DFT results

formula; case; method; remark; result
the reaction hfac* + O* → CF3C(O)CC(CF3)O* + OH* on Ir(100); hfac: hexafluoroacetylacetonate; harmonic transition-state theory on optB88-vdW//rev-vdW-DF2; "the same calculation in rev-vdW-DF2 missed its lab check on barriers; the barrier may be too low, as DFT didn't follow the whole path"; "log₁₀(k1/s⁻¹), forward step, per site with θ = 1 for each adsorbed reactant, T = 200 °C 3.4; log₁₀(k1/s⁻¹), forward step, per site with θ = 1 for each adsorbed reactant, T = 300 °C 5.1; log₁₀(k1/s⁻¹), forward step, per site with θ = 1 for each adsorbed reactant, T = 400 °C 6.2; log10 of the reverse rate coefficient in s⁻¹ per surface site at 300 °C, for unit coverages of the reacting species 3.6"
the reaction RhCl(PF3)2* + B* → Rh(PF3)2* + BCl* on Rh(111) precovered with 23.5 B per nm²; 1.57 nm² cell; harmonic transition-state theory on r²SCAN+rVV10//rev-vdW-DF2; "the same calculation in rev-vdW-DF2 missed its lab check on clean surfaces' barriers; the surface itself rearranges; a bond is so stretched that an adsorbate may be little more than its pieces; the layer rearranges into a higher form than its reference, and a lower one may exist; it may split as it lands; the layer has a lower arrangement that the search missed; the barrier may be far too high, as the path may not begin at the reactant's lowest pose; the search may have missed a lower arrangement of the layer; the slab's lower magnetic state isn't used; may be too fast, as any rise to the separated fragments isn't counted"; "log₁₀(k1/s⁻¹), forward step, per site with θ = 1 for each adsorbed reactant, T = 200 °C -0.7; log₁₀(k1/s⁻¹), forward step, per site with θ = 1 for each adsorbed reactant, T = 300 °C 1.6; log₁₀(k1/s⁻¹), forward step, per site with θ = 1 for each adsorbed reactant, T = 400 °C 3.3"
HCOOH(ads) → HCOO(ads) + H(ads) on Mo(110) at a C6H6 precoverage of 1.7 nm⁻²; A = 1.75 nm²; harmonic transition-state theory on r²SCAN+rVV10//rev-vdW-DF2; the same calculation in rev-vdW-DF2 missed its lab check on clean surfaces' barriers; "log10 of the rate constant of the forward reaction in s⁻¹ at 200 °C 9.3; log10 of the rate constant of the forward reaction in s⁻¹ at 300 °C 10.0; log10 of the rate constant of the forward reaction in s⁻¹ at 400 °C 10.5; log10 of the reverse rate coefficient in s⁻¹ per surface site at 300 °C, for unit coverages of the reacting species -2.3"
(CH3)3CNH2* → CH3C(CH2)(CH3)NH2* + H* on ethylbenzene-precovered Ru(0001) (1.3 molecules/nm²); 1.59 nm² cell, PhEt: ethylbenzene; harmonic transition-state theory on rev-vdW-DF2; "this method missed its lab check on clean surfaces' barriers; may be too fast, as any rise to the separated fragments isn't counted"; "log10 of the rate constant of the forward reaction in s⁻¹ at 200 °C 6.5; log10 of the rate constant of the forward reaction in s⁻¹ at 300 °C 7.5; log10 of the rate constant of the forward reaction in s⁻¹ at 400 °C 8.2"